First-principles data

- SnZnN$_{2}$ [R3m, no. 160], under biaxial strain of +1.5% in the (11$\bar{2}$0) plane: PBE+D3(BJ) V/N 14.2 Å³ per atom
- Ga$_{2}$Mg$_{3}$Pt$_{3}$ [Pmm2, no. 25]: SevenNet-l3i5 (machine-learned potential) V/N 16.1 Å³ per atom
- Co$_{2}$RhTa [P4/mmm, no. 123]: DFT (PBEsol) compression modulus 278 GPa
- Ba2BiTaO6 [R-3], -2% biaxial strain in the (0001) plane: vdW-DF2 V/N 16.8 Å³ per atom
- BiAgO$_{2}$ [R$\bar{3}$m, no. 166]: PET-MAD-S 1.6 (machine-learned potential) isotropic shear modulus μ (Hill approximation) 17.17 GPa, E$_{VRH}$ 48.54 GPa, elastic modulus C$_{11}$ 117.5 GPa, elastic modulus C$_{12}$ 61.05 GPa, elastic modulus C$_{13}$ 78.96 GPa, elastic modulus C$_{33}$ 210.5 GPa
- Ti$_{2}$LaKO$_{6}$ [P4/mmm, no. 123]: PET-MAD-S 1.6 (machine-learned potential) V/N 11.9 Å³ per atom
- ordered Ge$_{0.25}$Si$_{0.75}$O$_{2}$ [P3, no. 143], under biaxial strain of +2% in the (10$\bar{1}$0) plane: DFT (PBE) avg. in-plane stress (+ = tension) 3.228 GPa
- NbN [I4$_{1}$md, no. 109], under biaxial strain of +2% in the (100) plane: HSE06@PBE computed minimum vertical band gap 1.202 eV
- Ni$_{2}$SiAl [P4/mmm, no. 123]: DFT (PBE) V/N 11.6 Å³ per atom
- B2 AlRu [Pm$\bar{3}$m, no. 221], uniaxially strained by -3% along [001]: DFT-LDA lowest optical-branch frequency at the BZ center (negative for an imaginary mode) 321.4 cm-1
- orthorhombic ZnGeN$_{2}$ [Pna2$_{1}$, no. 33]: HSE06@PBE computed energy band gap 3.26 eV [lab value: band gap = 3.3 eV (approximate value)]
- Fe$_{2}$BiTiO$_{6}$ [R3, no. 146]: CHGNet 0.3.0 (machine-learned potential) V/N 12.1 Å³ per atom
- Cd$_{3}$B$_{2}$Ge$_{3}$C$_{2}$ [P$\bar{6}$m2, no. 187]: PET-OMat-S (machine-learned potential) elastic modulus C$_{44}$ 11.85 GPa, Voigt-Reuss-Hill Poisson ratio ν$_{VRH}$ 0.383, longitudinal sound velocity v$_{l}$ (polycrystalline) 4.231 km/s, aggregate shear-wave velocity V$_{S}$ 1.843 km/s, θ$_{D}$^el 246.2 K
- ordered Na$_{0.5}$Li$_{0.5}$S [P6$_{3}$/mmc, no. 194]: PET-OMat-S (machine-learned potential) lowest optical-branch frequency at the BZ center (negative for an imaginary mode) 25.51 cm-1
- NiSe [P4$_{2}$/mmc, no. 131], uniaxially strained by -3% along [001]: r2SCAN meta-GGA (remark: without LO-TO splitting) maximum zone-center phonon frequency (no LO-TO splitting) 315 cm-1
- B2 PdLi: r2SCAN meta-GGA (remark: doubtful: it includes the strain energy of another functional's geometry) enthalpy of formation -0.39 eV atom⁻¹